{"compound": "wurtzite AlN", "space_group": "P6₃mc, hexagonal", "system": "Li incorporated on the Al sublattice neighboring Li incorporated on the Al sublattice, charge -1, spin 1/2, about C1 symmetry, nucleus: Al with 4 N at 1.86 to 1.95 Å, 1.95 Å from the atom with the most spin", "method": "HSE06", "remark": "the ground state is unsure; the isotropic part lacks core polarization", "isotropic component of the aluminum-27 hyperfine interaction [MHz]": -8.58, "²⁷Al dipolar hyperfine coupling b (A∥ = a_iso + 2b) [MHz]": 1.73}
{"compound": "alpha-Al₂O₃", "system": "Tc incorporated on the Al sublattice, charge +3, spin 1/2, about C1 symmetry, nucleus: Al with 6 O at 1.81 to 2.08 Å, 3.61 Å from the atom with the most spin", "method": "PBEsol on HSE06 geometries", "remark": "the isotropic part lacks core polarization", "isotropic component of the aluminum-27 hyperfine interaction [MHz]": 8.67, "²⁷Al dipolar hyperfine coupling b (A∥ = a_iso + 2b) [MHz]": 1.40}